DFT results

- baddeleyite (ZrO2), arsenic on the oxygen site (As(O)), O site with 3 Zr ligands, mean bond length 2.09 Å, net spin moment 1 μB when the charge is +2 and 0 μB when it is +1: r2SCAN (remark: it has rearranged away from the named sites; one charge is never the lowest (negative U); the host also self-traps holes; such values missed their lab check) PL FWHM (0 K, hole capture, initial charge +1) 0.42 eV
- 4H-SiC, phosphorus-vacancy pair (P(Si)–V(Si)), hk configuration on the Si sublattice, M = 3 μB (q = 0) and 2 μB (q = -1), metastable geometry in the -1 charge state: r2SCAN (remark: the spin is unsure; such values missed their lab check) 0 K emission peak width (FWHM) for capture of a CBM electron by the 0 charge state 0.34 eV, PL FWHM (0 K, hole capture, initial charge -1) 0.34 eV
- monoclinic HfO2, yttrium-hydrogen pair (Y(Hf)–H(i)), total magnetic moment 1 μB for q = -1 and 0 μB for q = -2, metastable configuration at q = -1: HISS (remark: one charge is never the lowest (negative U); the pair isn't bound at some charges; such values missed their lab check) 0 K emission peak width (FWHM) for capture of a CBM electron by the -1 charge state 0.60 eV